DFT (r2SCAN) gives the (11-20) surface of Ni2In3 (P-3m1) (6.5 Å film) a DOS near EF (about ±0.2 eV) of 0.508 states/eV per atom. DFT (r2SCAN) gives the tetragonal Ta3Ag2(110) surface (#139) (7.1 Å thin film) a DOS near EF (about ±0.2 eV) of 0.642 states/eV per atom. SG4 gives the tetragonal Y4SiGeS2(100) surface (#119) (11.3 Å thin film) a DOS near EF (about ±0.2 eV) of 0.237 states/eV per atom. r2SCAN+rVV10 predicts that the tetragonal LaYAu4(101) surface (#123) (10.4 Å thin film) has a DOS near EF (about ±0.2 eV) of 0.482 states/eV per atom.